bare W(110) surface, reaction [C8H20NSi]* + Hf(NMe2)4 → NMe2* + [C8H20NSi]Hf(NMe2)3* (Hf(NMe2)4 = tetrakis(dimethylamido)hafnium) at a full inhibitor layer of butyl(dimethylamino)dimethylsilane (bound by SiMe2(nBu)(NMe2) → SiC8H20N* + ½ H2; 2.0 per nm²), less one molecule per cell,, 1.48 nm² surface unit cell by r²SCAN+rVV10 (remark: an unconfirmed saddle) → Bader charge of the reacting W atom at the transition state 0.26 e, Bader charge of the reacting Hf atom at the transition state 2.39 e